According to DFT-r2SCAN, NbNiAl (space group Imma) has a formation energy from the elements of -0.50 eV atom⁻¹.

According to DFT-r2SCAN, Rh<sub>9</sub>Y<sub>3</sub>Si<sub>2</sub>Sb<sub>3</sub> (space group P-62m, No. 189) has a formation energy from the elements of -0.89 eV atom⁻¹.

At the r²SCAN+rVV10 level, C<sub>6</sub>H<sub>14</sub>Cl<sub>2</sub>N<sub>2</sub>O<sub>2</sub>Zn (space group P-1, No. 2) shows a formation energy from the elements of -0.35 eV atom⁻¹.

According to DFT-r2SCAN, intermetallic Ni<sub>5</sub>Cu<sub>2</sub>Zn<sub>4</sub> (space group P-1, No. 2) has a formation energy from the elements of -0.11 eV atom⁻¹.

According to DFT-r2SCAN, intermetallic La<sub>2</sub>Rh<sub>2</sub>Al (space group Cmce, No. 64) has a formation energy from the elements of -0.83 eV atom⁻¹.

At the DFT-r2SCAN level, the bismuth rhodium oxide Bi<sub>2</sub>Rh<sub>2</sub>O<sub>7</sub> (space group Fd-3m, No. 227) shows a formation energy from the elements of -1.13 eV atom⁻¹.

At the DFT-r2SCAN level, intermetallic Pt<sub>2</sub>CuAl (space group P4/mmm, No. 123) shows a formation energy from the elements of -0.75 eV atom⁻¹.

At the DFT-r2SCAN level, intermetallic LaAl<sub>5</sub> (space group P6/mmm, No. 191) shows a formation energy from the elements of -0.29 eV atom⁻¹.

According to DFT-r2SCAN, intermetallic Y<sub>3</sub>Pd<sub>2</sub>Sn<sub>3</sub> (space group P-62m, No. 189) has a formation energy from the elements of -0.88 eV atom⁻¹.

According to DFT-r2SCAN, the nickel ruthenium arsenide NiRu<sub>3</sub>As<sub>8</sub> (space group P2/m, No. 10) has a formation energy from the elements of -0.38 eV atom⁻¹.

According to DFT-r2SCAN, intermetallic Au<sub>2</sub>CuGa (space group Amm2, No. 38) has a formation energy from the elements of -0.09 eV atom⁻¹.

According to DFT-r2SCAN, intermetallic NiRuRhIr (space group R3m, No. 160) has a formation energy from the elements of 0.04 eV atom⁻¹.

At the DFT-r2SCAN level, YAu4Ga (space group P2/m) shows a formation energy from the elements of -0.47 eV atom⁻¹.

At the DFT-r2SCAN level, intermetallic MgAgAl (space group Imma, No. 74) shows a formation energy from the elements of -0.14 eV atom⁻¹.

According to DFT-r2SCAN, the indium tungsten oxide In<sub>2</sub>WO<sub>6</sub> (space group P2/c, No. 13) has a formation energy from the elements of -2.04 eV atom⁻¹.

According to r²SCAN+rVV10, K6H4S (space group Cmcm) has a formation energy from the elements of -0.54 eV atom⁻¹.

According to DFT-r2SCAN, intermetallic CoPt<sub>5</sub> (space group C2/m, No. 12) has a formation energy from the elements of -0.09 eV atom⁻¹.

According to DFT-r2SCAN, the strontium bismuth titanium oxide SrBi<sub>2</sub>TiO<sub>6</sub> (space group R3, No. 146) has a formation energy from the elements of -2.24 eV atom⁻¹.

According to r²SCAN+rVV10, C<sub>2</sub>H<sub>18</sub>F<sub>6</sub>N<sub>8</sub>O<sub>2</sub>Si (space group P-1, No. 2) has a formation energy from the elements of -1.01 eV atom⁻¹.

At the DFT-r2SCAN level, the scandium molybdenum silicide Sc<sub>3</sub>Mo<sub>2</sub>Si<sub>3</sub> (space group P6<sub>3</sub>/mcm, No. 193) shows a formation energy from the elements of -0.70 eV atom⁻¹.

At the DFT-r2SCAN level, Sc<sub>8</sub>C<sub>3</sub>O<sub>4</sub>N (space group R-3m, No. 166) shows a formation energy from the elements of -2.31 eV atom⁻¹.

According to DFT-r2SCAN, the iron cobalt zinc germanide FeCoZnGe (space group I-4m2, No. 119) has a formation energy from the elements of 0.06 eV atom⁻¹.

According to DFT-r2SCAN, the barium bismuth aluminum oxide Ba<sub>2</sub>BiAlO<sub>6</sub> (space group Fm-3m, No. 225) has a formation energy from the elements of -2.45 eV atom⁻¹.

At the DFT-r2SCAN level, the sodium barium osmium oxide NaBa<sub>3</sub>Os<sub>2</sub>O<sub>9</sub> (space group P6<sub>3</sub>/mmc, No. 194) shows a formation energy from the elements of -2.17 eV atom⁻¹.